Crystal & Symmetry & Method & Result \\
\hline
LiGdS$_2$ & #166 & r2SCAN & hole mass (in the ab plane) 2.4 m_e; hole mass (along c) 0.50 m_e \\
NbSbO$_4$ & #33 & r2SCAN & hole mass (along c) 1.7 m_e; hole mass (along a) 3.2 m_e; hole mass (along b) 6.4 m_e \\
CaSc$_2$Po$_4$ & #10 & r²SCAN+rVV10 & hole mass (along a) 0.21 m_e; hole mass (along b) 0.23 m_e; hole mass (normal to the ab plane) 0.77 m_e \\
Na3Ag3Sb2 & R-3m & r²SCAN+rVV10 & hole mass (in the ab plane) 0.54 m_e; hole mass (along c) 0.95 m_e \\
CePuH$_2$Cl$_4$ & #187 & r²SCAN+rVV10 & hole mass (in the ab plane) 28 m_e \\
Li$_4$Co$_5$SnO$_{12}$ & #12 & r²SCAN+U & hole mass (along b) 4.0 m_e; hole mass (at 3° from a) 12 m_e \\
SrRhNpO$_6$ & #163 & r2SCAN & hole mass (in the ab plane) 2.8 m_e; hole mass (along c) 3.0 m_e \\
C6H9N3O5 & P-1 & r²SCAN+rVV10 & hole mass (along a) 2.9 m_e \\
Fe$_2$CrTi$_3$(PO$_4$)$_6$ & #1 & r²SCAN+U & hole mass (at 9° from b) 40 m_e \\
CoGa(BO3)2 & R-3 & r²SCAN+U & hole mass (in the ab plane) 3.9 m_e; hole mass (along c) 1.3 m_e \\
Sr2CeTa2N6 & I4/mmm & r2SCAN & hole mass (in the ab plane) 0.81 m_e; hole mass (along c) 5.8 m_e \\
BiScIn$_2$O$_6$ & #146 & r2SCAN & hole mass (in the ab plane) 3.5 m_e; hole mass (along c) 5.8 m_e \\
FrTaF$_6$ & #148 & r2SCAN & hole mass (in the ab plane) 16 m_e; hole mass (along c) 23 m_e \\
ordered K$_{0.5}$Na$_{0.5}$InBr$_3$ & #146 & r²SCAN+rVV10 & hole mass (in the ab plane) 2.5 m_e; hole mass (along c) 1.6 m_e \\
Ca$_3$V$_2$O$_8$ & #12 & r2SCAN & hole mass (along b) 2.1 m_e; hole mass (at 8° from c) 2.5 m_e; hole mass (at 8° from the normal to the bc plane) 19 m_e \\
Cs3LuAs2 & Ibam & r²SCAN+rVV10 & hole mass (along c) 0.49 m_e; hole mass (along a) 0.54 m_e; hole mass (along b) 5.8 m_e \\